First-principles data

Task: estimate the HSEsol result for a free-standing 2D crystal of Cr1 Ge1 Te3 (R-3, No. 148) (2 layers).
Answer: IP 5.4 eV

Q: What does BLYP give for Cd4 Mg1 S3 Se3 Zn1 (Pm, No. 6) (remark: doubtful: it includes the strain energy of another functional's geometry)?
A: The formation energy per atom is -0.9 eV atom⁻¹.

Task: estimate the PET-OMat-S (machine-learned potential) result for Al2 C4 Ti3 W3 (P-3m1, No. 164).
Answer: B_0 186 GPa

Task: estimate the PET-OMAD-S (machine-learned potential) result for Mo1 Te8 W3 (Pm, No. 6) (remark: doubtful: it includes the strain energy of another functional's geometry).
Answer: formation energy per atom -0.1 eV atom⁻¹

Q: What does PBEsol give for Al4 Ga4 Ge3 O20 Si1 (P1, No. 1) (remark: doubtful: it includes the strain energy of another functional's geometry)?
A: The ΔH_mix relative to GaAlGeO5 (Pc) and GaAlSiO5 (Pc) is 1.007 meV per atom.

Task: estimate the PBEsol result for In substituting for Cd in CdSnP2 (R3m) (1 in 7).
Answer: substitutional energy -0.3 eV

Task: estimate the r²SCAN result for Pb4 S1 Se1 Te2(010) surface (C2/m, No. 12) (6.6 Å film).
Answer: E_vac − E_F 4.4 eV

Task: estimate the PBE result for Ge3 Si2 Sn1(11-20) surface (P3m1, No. 156) (8.0 Å film, hydrogen-capped).
Answer: IP 4.5 eV

Q: What does PBE give for PbSnSTe (R3m)?
A: The C33 is 39.61 GPa, the C44 is 3.26 GPa and the Voigt-Reuss-Hill Poisson ratio ν_VRH is 0.377.

Task: estimate the PBEsol result for the (100) surface of TaZrN (P4/nmm) (7.7 Å film).
Answer: E_vac − E_F 3.9 eV

Task: estimate the PBEsol result for Y4In3Cu (Im-3m).
Answer: mean atomic volume 24 Å³ per atom

Task: estimate the mBJ result for a neutral Zr monovacancy in Hf1 O4 Zr1 (P-4m2, No. 115) (48-atom cell).
Answer: theoretical E_LUMO − E_HOMO 3.448 eV

Task: estimate the PET-OMAD-S (machine-learned potential) result for As5 Nb8 P3 (P1, No. 1).
Answer: Hill-averaged shear modulus G_H 81.71 GPa, aggregate Young's modulus Y (VRH) 210.3 GPa, maximum phonon frequency at Γ (simulation cell) 361.4 1/cm and ΔH_mix relative to NbP (I41md) and NbAs (I41md) 10.71 meV per atom

Task: estimate the PBEsol result for Li5 O5 Ta1 (C2/m, No. 12).
Answer: theoretical maximum bandgap in the neighbourhood of the Fermi energy 3.545 eV and theoretical E_LUMO − E_HOMO 3.545 eV

Q: What does PET-OMat-S (machine-learned potential) give for Ge2 Hf2 Ni1 Pt1 (P-4m2, No. 115)?
A: The mean atomic volume is 18 Å³ per atom.

Task: estimate the RPBE result for 6R-CaSi2(11-20) surface (3.9 Å film) (remark: doubtful: it includes the strain energy of another functional's geometry).
Answer: E_surf 0.8 J m-2